Simulation summary

Q: What does a search for surface states (r²SCAN) give for InAlP2 (space group Pmc21) (remark: may differ on a face or cut of like energy)?
A: The calculated extent of unoccupied surface states into the band gap is 0.10 eV, the calculated extent of occupied surface states into the band gap is 0.00 eV and the calculated energy range of the band gap covered by surface states is 0.10 eV.

Q: What does a search for surface states (r²SCAN) give for CdMgCa3O5 (space group P3m1) (remark: a learned potential puts a cut that couldn't be used 0.39 J/m² lower)?
A: The calculated extent of unoccupied surface states into the band gap is 0.16 eV, the calculated extent of occupied surface states into the band gap is 0.00 eV and the calculated energy range of the band gap covered by surface states is 0.16 eV.

Task: estimate the a search for surface states (r²SCAN) result for chalcopyrite MgSiAs2 (remark: may differ on a face or cut of like energy).
Answer: calculated extent of unoccupied surface states into the band gap 0.43 eV, calculated extent of occupied surface states into the band gap 0.00 eV and calculated energy range of the band gap covered by surface states 0.43 eV

Task: estimate the a search for surface states (r²SCAN) result for Ga2Mg3BaGe2O10Cl2 (space group P2_1/m).
Answer: calculated extent of unoccupied surface states into the band gap 0.00 eV, calculated extent of occupied surface states into the band gap 0.12 eV and calculated energy range of the band gap covered by surface states 0.12 eV

Task: estimate the a search for surface states (r²SCAN) result for BeSi4O9 (space group P4_2) (remark: may differ on a face or cut of like energy; a learned potential puts a cut that couldn't be used 0.79 J/m² lower).
Answer: calculated extent of unoccupied surface states into the band gap 0.14 eV, calculated extent of occupied surface states into the band gap 3.29 eV and calculated energy range of the band gap covered by surface states 3.43 eV